Calculated properties

When ZrTa$_3$Si$_2$Ge$_2$ [Fmmm] is calculated with PBE (remark: doubtful: the cell and its end members may not have kept one structure), the mixing enthalpy with respect to Pmmm Zr$_2$SiGe and Pmmm Ta$_2$SiGe is 9.760 meV atom⁻¹.
We ran PET-OMAD-S (machine-learned potential) on Zr$_3$TaSi$_2$Ge$_2$ [Fmmm] (remark: doubtful: the cell and its end members may not have kept one structure) and found that its mixing enthalpy with respect to Pmmm Zr$_2$SiGe and Pmmm Ta$_2$SiGe is 12.84 meV atom⁻¹.